Computed values

Task: estimate the HSE12s result for B<sub>2</sub>MgNi<sub>2</sub> (I4/mmm) (remark: without LO-TO splitting).
Answer: highest phonon wavenumber at q = 0 (without LO–TO splitting) 730 cm-1

Task: estimate the MACE-MPA-0 (machine-learned potential) result for Hf<sub>5</sub>Mg (P-62m) (remark: without LO-TO splitting).
Answer: highest phonon wavenumber at q = 0 (without LO–TO splitting) 249 cm-1

Task: estimate the PBEsol result for Cs<sub>2</sub>Li<sub>4</sub>MoO<sub>6</sub> (P-3m1) (remark: without LO-TO splitting).
Answer: highest phonon wavenumber at q = 0 (without LO–TO splitting) 739 cm-1

Task: estimate the r2SCAN result for B2 GaRu (+0.75% (001) biaxial strain) (remark: doubtful: the result may have an error that comes from the set-up or the analysis; without LO-TO splitting).
Answer: highest phonon wavenumber at q = 0 (without LO–TO splitting) 214 cm-1

Task: estimate the SevenNet-l3i5 (machine-learned potential) result for Ba<sub>2</sub>FePtZn<sub>6</sub> (Fm-3m) (remark: without LO-TO splitting).
Answer: highest phonon wavenumber at q = 0 (without LO–TO splitting) 314 cm-1

Q: What does PET-OMat-S (machine-learned potential) give for Ag<sub>3</sub>La<sub>3</sub>Sb<sub>4</sub> (I-43d) (remark: without LO-TO splitting)?
A: The highest phonon wavenumber at q = 0 (without LO–TO splitting) is 159 cm-1.

Q: What does MACE-MPA-0+D3(BJ) (machine-learned potential) give for AuLaS<sub>2</sub> (Pc) (remark: without LO-TO splitting)?
A: The highest phonon wavenumber at q = 0 (without LO–TO splitting) is 371 cm-1.

Task: estimate the PBEsol result for UCd2O5 (C2/c) (+3% biaxial strain in the (001) plane) (remark: without LO-TO splitting).
Answer: highest phonon wavenumber at q = 0 (without LO–TO splitting) 693 cm-1